DFT results

r2SCAN+rVV10 with PBEsol's Born charges and ε∞ predicts that perovskite BaTiO3 with 1 Zn for Ti and 1 O vacancy in 8 formula units (lowest arrangement found, stress-free, space group Cm, pseudocubic axes a ≤ b ≤ c, single domain at 0 K and fixed strain) (remark: this method missed its lab check; seems to include a switch that may be irreversible; the cell is polar, so this may be a frozen ferroelectric's response) has a dielectric constant along b between fields of ±1 MV/cm of 186, an induced polarisation along the b axis at 1 MV/cm, in the stiffer sense of 5.09 μC/cm², an energy stored per unit volume in a 1 MV/cm field along the stiffer of the ±b directions of 2.28 J/cm³, a P(1 MV/cm) − P(0) along the softer sense of b of 27.67 μC/cm² and an energy storage density at 1 MV/cm along b, in the softer direction of 2.54 J/cm³. LDA predicts that Sr-site co-doped Ruddlesden-Popper Sr5Ti4O13 (2 La + 2 Na per 2-formula-unit cell) (lowest arrangement found, stress-free, space group P1, the ideal Ruddlesden-Popper cell's axes a ≤ b, single domain at 0 K and fixed strain) (remark: the same calculation in r2SCAN+rVV10 missed its lab check; the cell is polar, so this may be a frozen ferroelectric's response) has a dielectric constant along b between fields of ±1 MV/cm of 99.0, an induced polarisation along the b axis at 1 MV/cm, in the stiffer sense of 8.49 μC/cm², an energy stored per unit volume in a 1 MV/cm field along the stiffer of the ±b directions of 4.07 J/cm³, a P(1 MV/cm) − P(0) along the softer sense of b of 8.86 μC/cm² and an energy storage density at 1 MV/cm along b, in the softer direction of 4.32 J/cm³.